Calculations on Mg₃Ni₃Al₂ in R-3m, no. 166 with r2SCAN yield a magnetic moment of 0.0 μB per atom.
Calculations on Ag₂HgI₄ in P2/m, no. 10 with HSE06+D3 yield a magnetic moment of 0.0 μB per atom.
With r2SCAN+rVV10, we obtain for ordered GaAs₀.₂₅P₀.₇₅ in P-43m, no. 215 a magnetic moment of 0.0 μB per atom.
Calculations on Sc₆HfNb₅O₂₄ in P-1, no. 2 with r2SCAN yield a magnetic moment of 0.0 μB per atom.
Calculations on La₄PbSnNF in Pmn2₁, no. 31 with r2SCAN yield a magnetic moment of 0.0 μB per atom.
With r2SCAN, we obtain for LiZr2Pd2 in I4/mmm a magnetic moment of 0.0 μB per atom.
Calculations on RhHfTe in P4/nmm with r2SCAN yield a magnetic moment of 0.0 μB per atom.
Calculations on CaTh2Sb3 in Immm with r2SCAN yield a magnetic moment of 0.0 μB per atom.
With r2SCAN, we obtain for Hf₃ZnC₂Bi in C2/m, no. 12 a magnetic moment of 0.0 μB per atom.
Calculations on KPtGa₄Ge₂ in P4/mmm, no. 123 with r2SCAN+rVV10 yield a magnetic moment of 0.0 μB per atom.
Calculations on Tm₂V₆₁C₆₀H₃ in C2/m, no. 12 with r2SCAN (remark: 4f moments left out) yield a magnetic moment of 0.0 μB per atom.
Calculations on Li2TiTaAl4 in P4/mmm with r2SCAN yield a magnetic moment of 0.0 μB per atom.